First-principles data

When Cs₂Mn₂O₃ in P2₁/c is calculated with PBE+U, the largest single-site spin moment (m_max) is 4.540 μB. We ran GGA-PBE on Co₂PtPd in Cmmm and found that its a is 5.361 angstrom, its b lattice parameter is 7.456 angstrom, its lattice constant c is 2.679 angstrom, its ρ_calc is 13.01 g/cm^3 and its avg. NN distance rNN is 2.658 angstrom. We ran GGA-PBEsol on PbHfO₃ in Amm2 and found that its ρ_calc is 10.24 g/cm^3, its avg. NN distance rNN is 2.098 angstrom, its a is 4.097 angstrom, its b lattice parameter is 5.806 angstrom, its lattice constant c is 5.910 angstrom and its minimum nearest-neighbour distance for Pb is 2.395 angstrom. When Hf₂Nb₃CN₄ in Cm is calculated with PET-MAD-S 1.6 (machine-learned potential), the arithmetic mean of the Voigt and Reuss shear moduli is 136.7 GPa, the isotropic Young's modulus in the Voigt–Reuss–Hill (VRH) scheme is 344.9 GPa, the Poisson's ratio (Hill) is 0.261, the polycrystalline longitudinal elastic wave velocity vl is 6.422 km/s, the polycrystalline shear wave velocity is 3.651 km/s and the Debye temperature from elastic wave velocities is 537.0 K.